Simulation summary

TS of the protolysis Ga(C2H5)(NH2)2(g) + NH3(g) → Ga(NH2)3(g) + C2H6(g), singlet-state reaction by ωB97X-D3(BJ) -> imaginary frequency magnitude 1592 cm^-1, Ga···H separation in the additional bonding contact between the reactants 1.86 angstrom, Mayer bond order for the additional inter-reactant Ga-H bond 0.14, q_Hirshfeld (first reactant fragment) -0.02 e
exchange reaction MoH3Cl(g) + SiH4(g) → MoH4(g) + SiH3Cl(g) by ωB97X-D3(BJ) -> length of the reacting Mo–Cl bond in the first reactant 2.23 angstrom, Mo–Cl Mayer bond order in the first reactant (reacting bond) 1.09, Hirshfeld partial charge on the Mo atom of the first reactant 0.55 e, bond distance d(Si–H) (reactant 2, reacting bond) 1.48 angstrom, Mayer bond index for the Si-H bond that reacts in the second reactant 0.96, Hirshfeld partial charge on the Si atom of the second reactant 0.29 e
amorphous SnO2, one He atom, at one cell's bottleneck, in a ring of 4 Sn and 4 O atoms, centred 1.56 Å from the nearest atom of the undisturbed glass, closest contacts He to O 1.96 Å and He to O 1.98 Å by PBE0-D3(BJ) on r²SCAN+rVV10 geometries (remark: not checked against measurements; a learned potential made the glass) -> activation energy of permeability (peak of the lowest-barrier path across the glass, gas-phase reference) 1.76 eV, diffusion energy barrier ΔE_diff (top of the easiest pathway through the glass, with the lowest-energy site as zero) 1.32 eV
α-quartz SiO2 (P3221), Al on Si's site next to interstitial K, charge 0 by DFT (r2SCAN) (remark: such values missed their lab check) -> Si 2p XPS binding energy shift from the pristine host (initial-state approximation, one atom 4.3 Å away from the defect center) 0.51 eV
solid Nb2Sr(dmae)2(C2H6O)2(OEt)10 (C2H6O has SMILES CCO), molecular crystal, space group Pbcn, 4 formula units per primitive cell, an ordered model of a disordered crystal by PBE0-D4//rev-vdW-DF2 (remark: the same calculation in rev-vdW-DF2 missed its lab check on differences between like compounds) -> sublimation energy excluding zero-point and thermal contributions 146.2 kJ mol⁻¹, sublimation enthalpy at 298 K, estimated as the static lattice energy magnitude minus 2RT 141.2 kJ mol⁻¹, van der Waals (D4) contribution to the static-lattice sublimation energy 192.2 kJ mol⁻¹
Zr grain-boundary diffusion in the (11-22)[1-100] symmetric tilt GB of HCP Ru by RPBE (remark: the same calculation in r2SCAN missed its lab check) -> relative stability of substitutional Zr (energy above the lowest-energy Zr state there) 0.00 eV, energy of the Zr_Ru–V_Ru pair relative to the most stable Zr state there 1.33 eV
the aqueous cleavage of the Si-N bond of SiF3-NHCH3 (a cluster model of SiCN) by OH⁻, 3 further explicit waters, etchant at 1 mol/L, associative path by ωB97M-V/SMD//B3LYP-D4 (remark: this method missed its lab check) -> electronic energy of INT3 (adduct) relative to the separated reactants -145.6 kJ mol⁻¹, E_el(TS4, Si–N cleavage) − E_el(separated reactants) -128.9 kJ mol⁻¹, ΔE_elec of the product complex vs. separated reactants -189.8 kJ mol⁻¹
post-reaction complex for the gas-phase ligand metathesis BH2Br + AlH3 → BH3 + AlH2Br, spin-zero state by PBE0-D3(BJ)//ωB97X-D3(BJ) (remark: not checked against measurements) -> enthalpy relative to the separated reactants at 298 K -245.4 kJ mol⁻¹